formula	system	method	remark	result
manganese-doped SiGe (F-43m) with a dopant concentration of 3.7×10²⁰ atoms/cm³ (1.56% of the silicon replaced)	long-range-ordered alloy, regularly spaced neutral dopants, constrained to the pristine r2SCAN cell, no SO coupling	LAK on r²SCAN geometries	not checked against measurements	v$_{doped}$/v$_{undoped}$ (conduction band velocity, supercell folding corrected, at the filling level for one electron per dopant) 0.98; retained spectral weight (unfolded conduction band, at the level for 1 electron/dopant) 94 %; relative Mn weight in conduction-band states at the one-electron-per-dopant filling level 5.8 %; contribution of the replaced host atom to the conduction band before doping, at the Fermi level for one electron per dopant 0.7 %
tellurium-doped GaSb (F-43m) with a dopant concentration of 2.7×10²⁰ atoms/cm³ (1.56% of the antimony replaced)	non-SOC calculation, ordered array of charge-neutral dopants, undoped r2SCAN+rVV10 cell parameters	DFT-r2SCAN	not checked against measurements	band velocity renormalization v/v$_{undoped}$ at the Fermi surface (corrected for Brillouin-zone folding) 0.97; spectral weight of the unfolded band at the Fermi surface 98 %; projection of the band onto Te atoms at the Fermi surface 2.7 %; pre-doping band weight on the replaced atom at E$_F$ 0.8 %
HfS$_2$(P-3m1):Br_S 2.08%, 6.2×10²⁰ cm⁻³	neutral dopants periodically arranged in the layered bulk, cell fixed to the undoped r2SCAN+rVV10 one, spin-orbit interaction omitted	LAK on r²SCAN+rVV10 geometries	not checked against measurements	band velocity renormalization v/v$_{undoped}$ at the Fermi surface (corrected for Brillouin-zone folding) 0.97; spectral weight of the unfolded band at the Fermi surface 87 %; projection of the band onto Br atoms at the Fermi surface 0.2 %; pre-doping band weight on the replaced atom at E$_F$ 0.4 %
silicon-doped InSb (F-43m) with a dopant concentration of 9.0×10²⁰ atoms/cm³ (6.25% of the indium replaced)	non-SOC calculation, ordered array of charge-neutral dopants, undoped r2SCAN+rVV10 cell parameters	TASK on r²SCAN geometries	not checked against measurements	band velocity renormalization v/v$_{undoped}$ at the Fermi surface (corrected for Brillouin-zone folding) 0.99; spectral weight of the unfolded band at the Fermi surface 81 %; projection of the band onto Si atoms at the Fermi surface 7.3 %; pre-doping band weight on the replaced atom at E$_F$ 3.0 %
Sn-substituted cubic BN (F-43m) ([Sn] = 2.7×10²¹ cm⁻³, 3.12% of B sites)	non-SOC calculation, ordered array of neutral impurities, host at its undoped r2SCAN lattice constants	DFT-r2SCAN	not checked against measurements	band velocity renormalization v/v$_{undoped}$ at the Fermi surface (corrected for Brillouin-zone folding) 0.91; spectral weight of the unfolded band at the Fermi surface 88 %; projection of the band onto Sn atoms at the Fermi surface 9.8 %; pre-doping band weight on the replaced atom at E$_F$ 1.9 %
bromine-doped ZnSe (F-43m) with a dopant concentration of 6.9×10²⁰ atoms/cm³ (3.12% of the selenium replaced)	non-SOC calculation, ordered array of neutral impurities, host at its undoped r2SCAN lattice constants	TASK on r²SCAN geometries	not checked against measurements	band velocity renormalization v/v$_{undoped}$ at the Fermi surface (corrected for Brillouin-zone folding) 0.99; spectral weight of the unfolded band at the Fermi surface 97 %; projection of the band onto Br atoms at the Fermi surface 1.8 %; pre-doping band weight on the replaced atom at E$_F$ 1.7 %
cubic SrTiO3 (Pm-3m) with Nb on 12.5% of the Ti sites (2.1×10²¹ cm⁻³)	periodic array of neutral dopants, at the undoped r2SCAN lattice, no spin-orbit coupling	LAK on r²SCAN geometries	not checked against measurements; forms that distort the whole host were lower	band velocity renormalization v/v$_{undoped}$ at the Fermi surface (corrected for Brillouin-zone folding) 1.05; spectral weight of the unfolded band at the Fermi surface 97 %; projection of the band onto Nb atoms at the Fermi surface 11 %; pre-doping band weight on the replaced atom at E$_F$ 12 %
crystalline InGaZnO$_4$ (R3m) at a substitutional Sb doping level of 1.4×10²¹/cm³ (Zn-site fraction 11.1%)	layered Ga/Zn ordering, periodically repeated neutral impurities of C$_s$ symmetry, r2SCAN lattice of the pure host crystal, spin-orbit coupling not included	DFT-r2SCAN	not checked against measurements; another form is close in energy, and other methods may prefer it	band velocity renormalization v/v$_{undoped}$ at the Fermi surface (corrected for Brillouin-zone folding) 0.90; spectral weight of the unfolded band at the Fermi surface 80 %; projection of the band onto Sb atoms at the Fermi surface 3.9 %; pre-doping band weight on the replaced atom at E$_F$ 0.8 %
Sn-substituted InN (P63mc, In-site dopant fraction 1.39%, dopant density 4.5×10²⁰ cm⁻³)	non-SOC calculation, ordered array of neutral impurities, host at its undoped r2SCAN lattice constants	TASK on r²SCAN geometries	not checked against measurements	band velocity renormalization v/v$_{undoped}$ at the Fermi surface (corrected for Brillouin-zone folding) 1; spectral weight of the unfolded band at the Fermi surface 99 %; projection of the band onto Sn atoms at the Fermi surface 0.9 %; pre-doping band weight on the replaced atom at E$_F$ 0.5 %
silicon-doped BAs (F-43m) with a dopant concentration of 5.7×10²⁰ atoms/cm³ (1.56% of the arsenic replaced)	non-SOC calculation, ordered array of neutral impurities, host at its undoped r2SCAN lattice constants	DFT-r2SCAN	not checked against measurements	band velocity renormalization v/v$_{undoped}$ at the Fermi surface (corrected for Brillouin-zone folding) 0.98; spectral weight of the unfolded band at the Fermi surface 96 %; projection of the band onto Si atoms at the Fermi surface 2.0 %; pre-doping band weight on the replaced atom at E$_F$ 0.9 %
cubic In$_2$O$_3$ (space group Ia-3) in which H replaces 1.04% of the O atoms (4.8×10²⁰ cm⁻³)	non-SOC calculation, ordered array of neutral impurities, host at its undoped r2SCAN lattice constants	LAK on r²SCAN geometries	not checked against measurements	band velocity renormalization v/v$_{undoped}$ at the Fermi surface (corrected for Brillouin-zone folding) 0.95; spectral weight of the unfolded band at the Fermi surface 96 %; projection of the band onto H atoms at the Fermi surface 0.5 %; pre-doping band weight on the replaced atom at E$_F$ 0.4 %
P-4m2 phase of GaAlAs$_2$ with magnesium substituted for 6.25% of its aluminum atoms (6.8×10²⁰ dopants per cm³)	long-range-ordered alloy, regularly spaced neutral dopants, constrained to the pristine r2SCAN cell, no SO coupling	LAK on r²SCAN geometries	not checked against measurements	band velocity renormalization v/v$_{undoped}$ at the Fermi surface (corrected for Brillouin-zone folding) 0.96; spectral weight of the unfolded band at the Fermi surface 93 %; projection of the band onto Mg atoms at the Fermi surface 0.8 %; pre-doping band weight on the replaced atom at E$_F$ 0.5 %